At the LDA level, SnY2CaC (No. 123) shows a volume of 22.3 Å³ per atom.

At the PET-OMat-S+D3(BJ) (machine-learned potential) level, Sn2ZrHfS8 (No. 8) shows a volume of 22.3 Å³ per atom.

At the r2SCAN+rVV10 level, CrTe2 (No. 63) shows a volume of 25.6 Å³ per atom.

At the r²SCAN level, C3Si5Ge8 (No. 160) shows a volume of 17.8 Å³ per atom.